- SnGeTeSe [Cm]: DFT (r2SCAN) average nearest-neighbor distance around Te (CN = 6) 3.098 Å, average nearest-neighbor distance around Se (CN = 6) 3.047 Å